Q: What does HSE06 + spin-orbit coupling give for electrons in Cu2MgSiSeS3 in Cm, monoclinic?
A: The Seebeck coefficient α for a doping density of 1e+18/cm³ at 900 K is -495 μV/K, the Seebeck coefficient α for a doping density of 1e+19/cm³ at 900 K is -304 μV/K, the Seebeck coefficient α for a doping density of 1e+20/cm³ at 900 K is -165 μV/K and the Seebeck coefficient α for a doping density of 1e+21/cm³ at 900 K is -122 μV/K.

Q: What does HSE06 + spin-orbit coupling give for holes in RhSbAs in P21/c?
A: The Seebeck coefficient α for a doping density of 1e+18/cm³ at 900 K is 142 μV/K, the Seebeck coefficient α for a doping density of 1e+19/cm³ at 900 K is 377 μV/K, the Seebeck coefficient α for a doping density of 1e+20/cm³ at 900 K is 311 μV/K and the Seebeck coefficient α for a doping density of 1e+21/cm³ at 900 K is 131 μV/K.

Task: estimate the HSE06 result for holes in BaIn2O4 in P2_1/c, monoclinic.
Answer: Seebeck coefficient α for a doping density of 1e+18/cm³ at 900 K 713 μV/K, Seebeck coefficient α for a doping density of 1e+19/cm³ at 900 K 514 μV/K, Seebeck coefficient α for a doping density of 1e+20/cm³ at 900 K 315 μV/K and Seebeck coefficient α for a doping density of 1e+21/cm³ at 900 K 113 μV/K

Q: What does HSE06 + spin-orbit coupling give for holes in AgInTeS4 in Imma, orthorhombic?
A: The Seebeck coefficient α for a doping density of 1e+18/cm³ at 900 K is 592 μV/K, the Seebeck coefficient α for a doping density of 1e+19/cm³ at 900 K is 586 μV/K, the Seebeck coefficient α for a doping density of 1e+20/cm³ at 900 K is 390 μV/K and the Seebeck coefficient α for a doping density of 1e+21/cm³ at 900 K is 190 μV/K.

Task: estimate the r2SCAN + spin-orbit coupling result for electrons in GaAlP2 in R3m, rhombohedral.
Answer: Seebeck coefficient α for a doping density of 1e+18/cm³ at 900 K -658 μV/K, Seebeck coefficient α for a doping density of 1e+19/cm³ at 900 K -460 μV/K, Seebeck coefficient α for a doping density of 1e+20/cm³ at 900 K -268 μV/K and Seebeck coefficient α for a doping density of 1e+21/cm³ at 900 K -118 μV/K

Task: estimate the r2SCAN + spin-orbit coupling result for electrons in Y3CuGeS7 in P6_3, hexagonal.
Answer: Seebeck coefficient α for a doping density of 1e+18/cm³ at 900 K -709 μV/K, Seebeck coefficient α for a doping density of 1e+19/cm³ at 900 K -511 μV/K, Seebeck coefficient α for a doping density of 1e+20/cm³ at 900 K -315 μV/K and Seebeck coefficient α for a doping density of 1e+21/cm³ at 900 K -125 μV/K

Q: What does HSE06 + spin-orbit coupling give for electrons in Ba2TiOF6 in Cc, monoclinic?
A: The Seebeck coefficient α for a doping density of 1e+18/cm³ at 900 K is -841 μV/K, the Seebeck coefficient α for a doping density of 1e+19/cm³ at 900 K is -643 μV/K, the Seebeck coefficient α for a doping density of 1e+20/cm³ at 900 K is -445 μV/K and the Seebeck coefficient α for a doping density of 1e+21/cm³ at 900 K is -247 μV/K.

Q: What does HSE06 + spin-orbit coupling give for electrons in ZnGa2TeSe3 in P1, triclinic?
A: The Seebeck coefficient α for a doping density of 1e+18/cm³ at 900 K is -491 μV/K, the Seebeck coefficient α for a doping density of 1e+19/cm³ at 900 K is -302 μV/K and the Seebeck coefficient α for a doping density of 1e+20/cm³ at 900 K is -153 μV/K.